First-principles data

diphosphorus tetrabromide(102) slab [P-1, #2] | r²SCAN+D4 | surface energy: 0.10 J/m2
LaVGe3 [P63/mmc], (11-20) surface | r2SCAN | surface energy: 1.29 J/m2
MnFeGe2 [P21], (102) surface | r2SCAN | surface energy: 1.06 J/m2
MoGa2 [Cmcm], (151) surface | r²SCAN+rVV10 | surface energy: 2.18 J/m2
Ti2AlSi3(001) slab [Amm2, #38] | r2SCAN | surface energy: 1.64 J/m2
BiNiO(AsO4) [P-1], (10-1) surface | r²SCAN+U | surface energy: 0.70 J/m2
YNi6Zn6 [Immm], (011) surface, no spin | r2SCAN | surface energy: 1.62 J/m2
Th2Si3(015) slab [Imm2, #44] | r2SCAN | surface energy: 1.08 J/m2
LiNbO3-type zinc metastannate(10-14) slab [R3c, #161] | r2SCAN (remark: may be polar) | surface energy: 1.72 J/m2
phosphorus(111) slab [C2/m, #12] | r²SCAN+D4 | surface energy: 0.13 J/m2
MgCoGa [Cmcm], (010) surface | r2SCAN | surface energy: 1.42 J/m2
Mg5Rh6Sb(100) slab [Immm, #71] | r2SCAN | surface energy: 1.72 J/m2